DFT results

At the r2SCAN with HSE06 band edges level, V_Sr in Sr2In2O5 [C2/m] (at the chemical potential limit most favorable to the defect) (remark: further charges may be stable) shows a formation energy at the VBM for charge state +2 of 2.41 eV, a formation energy at the VBM for charge state 0 of 3.18 eV, a formation energy at the VBM for charge state -1 of 3.59 eV and a formation energy at the VBM for charge state -2 of 4.85 eV.
According to r2SCAN+rVV10 with HSE06 band edges, Sb on Sn's site in Pt2SnS6 [C2/m] (in the growth that favours it most) has a formation energy at the VBM for charge state +1 of -0.86 eV, a formation energy at the VBM for charge state 0 of 0.51 eV and a formation energy at the VBM for charge state -1 of 2.31 eV.